orthorhombic F₆NiSr₂ [Cmce] / DFT (PBEsol) / density 4.376 g cm⁻³ / average nearest-neighbor distance 2.163 angstrom / a-axis lattice constant 16.47 angstrom / lattice parameter b 5.663 angstrom / cell parameter along the c axis 5.662 angstrom / average Ni-site bond length (4 nearest neighbors) 1.928 angstrom